Compound, System, Method, Remark, Number of electrons transferred from the defect to the electrode (Bader), Bader charge of the Ti atom [e]
Ti_Hf substitution in the TiN(001)/amorphous HfO2/TiN(001) sandwich, "2.1 Å from the electrode's outer plane at interface 1, at a site bonded to 1 N + 5 O, 8.6×10¹³ per cm²", LAK, one site in one model, -0.38, 2.11